Q: What does r2SCAN+rVV10 give for the (1 0 5) face of NaPb<sub>4</sub>S<sub>5</sub> [Immm, no. 71]?
A: The specific surface energy is 0.39 J/m2.

Task: estimate the isotropic Eliashberg theory in r2SCAN result for NbRh<sub>7</sub> [Fm-3m, no. 225].
Answer: isotropic Migdal–Eliashberg critical temperature 0.2 K

Task: estimate the Boltzmann equation in r2SCAN, with Na's mass set to 6.9 result for O3-NaO<sub>2</sub>Sc (temperature: 300, grain: 20, mass of: Na, mass: 6.9).
Answer: wave-like tunneling fraction of the lattice thermal conductivity at room temperature from the Boltzmann transport equation in r2SCAN with the mass of one element altered 1.00 %, four-phonon contribution to the total scattering rate of heat-carrying phonons at room temperature with one element's mass modified (BTE, r2SCAN) 8.0 %, Λ<sub>50</sub> at room temperature (phonon BTE, r2SCAN, mass of one element changed) 21.1 nm, lattice thermal conductivity along the a axis at room temperature from the Boltzmann transport equation in r2SCAN with the atomic mass of one element changed 23.04 W/(m K), κ<sub>l</sub>,b (300 K, BTE, r2SCAN, mass substitution on one element) 23.04 W/(m K) and lattice thermal conductivity along the c axis at room temperature (BTE, r2SCAN, one element's mass modified) 7.83 W/(m K)

Q: What does r²SCAN give for Ga<sub>3</sub>RuZr<sub>2</sub> [Pm, no. 6]?
A: The D<sub>calc</sub> is 7.83 g/cm³, the decomposition energy (negative if stable) is 86 meV atom⁻¹, the cohesive energy per atom is 4.96 eV per atom and the DOS at the Fermi level is 0.53 per eV per atom.

Task: estimate the Meep, on r2SCAN with the gap of HSE06 result for Br<sub>12</sub>MnTb<sub>7</sub> [R-3, no. 148].
Answer: wire-grid polarizer extinction ratio at 248 nm 7.5 dB and wire-grid polarizer transmittance at 248 nm 68 %

Task: estimate the r²SCAN result for BS<sub>3</sub>Y<sub>4</sub> [Cmmm, no. 65].
Answer: formation energy per atom -1.88 eV per atom

Q: What does r2SCANh give for chalcopyrite As<sub>2</sub>BeSn [I-42d, no. 122]?
A: The static relative permittivity is 12.4.

Q: What does r²SCAN give for GeO<sub>8</sub>Sn<sub>3</sub> [Immm, no. 71]?
A: The total magnetic moment per atom is 0.00 μB per atom.

Task: estimate the Boltzmann equation in r2SCAN result for Rb2HfO3 [Pnma] (temperature: 300).
Answer: direction-averaged lattice contribution to the thermal conductivity at room temperature from Boltzmann transport theory at the r2SCAN level 1.10 W/(m K), lowest directional κ<sub>L</sub> at room temperature (r2SCAN) 0.65 W/(m K), ratio of the largest to the smallest principal lattice thermal conductivity at room temperature calculated with r2SCAN 2.93, mode-averaged phonon linewidth normalized by frequency at room temperature with the r2SCAN meta-GGA 7.7 % and r2SCAN BTE coherent share of κ<sub>lat</sub> at room temperature 22.16 %

Q: What does r2SCAN+U give for Ca<sub>2</sub>CoO<sub>6</sub>Te [P2<sub>1</sub>/c, no. 14]?
A: The D<sub>calc</sub> is 5.11 g/cm³ and the decomposition energy (negative if stable) is -16 meV atom⁻¹.

Task: estimate the r²SCAN result for Nd4Al2O9 [P21/c].
Answer: D<sub>calc</sub> 5.68 g/cm³ and decomposition energy (negative if stable) 23 meV atom⁻¹

Q: What does r2SCAN+U give for AsBiMnO<sub>5</sub> [P-1, no. 2]?
A: The maximum local magnetic moment is 4.22 μ_B, the magnetization is 0.00 T and the lowest energy among non-FM spin configurations, referenced to FM is -4 meV per magnetic atom.

Q: What does Meep, on r2SCAN with the gap of HSE06 give for FeLaO<sub>6</sub>RuSr [Pc, no. 7]?
A: The wire-grid polarizer extinction ratio at 365 nm is 6.4 dB and the wire-grid polarizer transmittance at 365 nm is 79 %.

Task: estimate the r²SCAN result for COTi<sub>4</sub> [I4<sub>1</sub>md, no. 109].
Answer: energy width of the hyperbolic regime 0.00 eV, C* 4, L* value 76.3, a* (CIE 1976 L*a*b*) -1, yellowness (b*) 4 and minimum plasma frequency over polarization directions 2.29 eV

Task: estimate the AMSET without the carriers' screening of phonons (r2SCAN's bands fitted to HSE06's, with spin-orbit coupling) result for Na<sub>2</sub>O<sub>4</sub>SiZn [Pc, no. 7] (temperature: 600, bands: hse06, carriers: electrons, doping: 19).
Answer: Seebeck coefficient calculated with AMSET at 600 K and an electron concentration of 10¹⁹ cm⁻³ -259 μV K⁻¹, AMSET power factor at 600 K and optimal electron doping 1.5 μW/(cm K²), AMSET-calculated best-axis power factor (PF) at 600 K, maximized over electron concentration 1.5 μW/(cm K²), AMSET n-type PF_best/PF_worst at 600 K and the optimal doping for the best axis 1.0 and maximum figure of merit zT under electron doping at 600 K using an assumed lattice thermal conductivity 0.08

Q: What does r²SCAN give for the (110) surface of CaNi2Al [Fm-3m] (no spin)?
A: The E<sub>vac</sub> − E<sub>F</sub> is 2.84 eV.